Simulation summary

crystal; system; theory; remark; O 1s core-level binding energy shift relative to the O average in the defect-free film [eV]
amorphous InGaZnO4 of low density (5.24 g/cm³); "O atom (neighbours Zn at 2.04 Å (which has 4 O), Zn at 2.05 Å (4 O), Zn at 2.13 Å (4 O), In at 2.16 Å (5 O); 3.33 Å from the defect) at an O vacancy holding one H (charge +1; as H on metal; the missing O was bonded to 2 Ga and 1 Zn; nearest metals Ga at 1.9 Å, Zn at 2.7 Å, Ga at 3.1 Å, Zn at 3.2 Å and Ga at 3.3 Å)"; r2SCAN ΔSCF; "not checked against measurements; a learned potential made the glass; without the cell's charged background, about 0.2 eV higher per unit of positive charge"; 0.32